Simulation summary

r²SCAN on HSE06 geometries predicts that Mo replacing Al in wurtzite AlN (charge +2, spin 1/2, about Cs symmetry, nucleus: Mo with 4 N at 1.88 to 1.95 Å, part of the defect and with the most spin) (remark: transition-metal guests' couplings missed their lab check; the orbital term is left out, and may be large) has an A_iso(⁹⁵Mo) of 68.8 MHz and an anisotropic ⁹⁵Mo hyperfine constant b (A∥ = a + 2b) of 27.7 MHz.
r²SCAN on HSE06 geometries gives Mo on Si's site in 4H-SiC (P63mc) (4H polytype, charge 0, spin 1, on the quasi-cubic site of Si, about C3v symmetry, nucleus: Mo with 4 C at 2.02 to 2.07 Å, part of the defect and with the most spin) (remark: transition-metal guests' couplings missed their lab check; the orbital term is left out, and may be large) an A_iso(⁹⁵Mo) of 49.6 MHz and an anisotropic ⁹⁵Mo hyperfine constant b (A∥ = a + 2b) of -3.35 MHz.